{"compound": "Cl3F", "space_group": "Cmc21", "system": "at 2 GPa", "method": "PBEsol+D3", "average volume per atom [Å3/atom]": 19.2}